DFT results

Compound; Symmetry; Case; Method; Remark; Energy of substitution [eV]
Mg₃Rh₃Ge; R-3m; In dopant on a Mg site, 1 in 12; DFT-HSE06; doubtful: it includes the strain energy of another functional's geometry; 0.3
Co₄Al₁₃; Pnnm; Si dopant on an Al site (site 8 of 15), 1 in 78; DFT (LDA); doubtful: it includes the strain energy of another functional's geometry; 0.4
La₆SiGe₂Se₃; P-1; P dopant on a Ge site, 1 in 6; PET-OMat-S (machine-learned potential); -; -1.9
Y2Sc3InN6; P2/m; As substituting for N (next to 4 Sc and 2 Y), 1 in 12; DFT-r2SCAN; -; 3.5
MgCd₂STe₂; Cm; Se dopant on a Te site (next to 2 Cd and 2 Mg), 1 in 12; r2SCAN+D4; -; -0.6
Ti₄Ir₇Si₆; Im-3m; Sc dopant on a Ti site, 1 in 8; r2SCAN+D3(BJ)-ATM; -; -1.2
δ′-NbN; -; La dopant on a Nb site, 1 in 18; GAM; doubtful: it includes the strain energy of another functional's geometry; 2.0
CrSnO₂; R-3m; N dopant on an O site, 1 in 14; r2SCAN+rVV10; doubtful: it includes the strain energy of another functional's geometry; 3.2
Cd2ZnSeTe2; P3m1; I substituting for Te (site 3 of 4), 1 in 16; r2SCAN+D3(BJ)-ATM; -; 0.8
LaRh₄Sn₆; I-42m; Pb dopant on a Sn site (site 1 of 2), 1 in 18; r2SCAN+SOC; doubtful: it includes the strain energy of another functional's geometry; 0.6
Ba5Al6; P-6m2; K substituting for Ba (5-fold site), 1 in 15; BEEF-vdW; doubtful: it includes the strain energy of another functional's geometry; 1.0
InS; -; Sn dopant on an In site in a sheet, 1 in 18; MACE-MPA-0 (machine-learned potential); -; 0.4